Computed values

At the hybrid DFT (HSE06) level, tetragonal HfNbO4 (space group I41md) shows a bulk modulus of 232 GPa. According to HSE06+D3(BJ), MgVAsO2F8 (space group Cm) has a bulk modulus of 27 GPa.